Nb5Cd [Cmmm, #65] was studied in PET-MAD-S 1.6 (machine-learned potential), where its volume equals 18.5 Å3/atom.

Mg2CuGaSe4 [I-4] (at 4 GPa) was studied in MACE-MPA-0+D3(BJ) (machine-learned potential), where its volume equals 22.4 Å3/atom.

LiAgScAlSe4 [Ama2, #40] was studied in PBEsol, where its formation enthalpy equals -0.92 eV/atom.

CaCu4In [F-43m, #216] (+3% biaxial strain parallel to (110)) was studied in PET-OMat-S (machine-learned potential), where its strain energy E_s equals 11.94 meV atom⁻¹ and its mean in-plane normal stress in the tension-positive convention equals 3.788 GPa.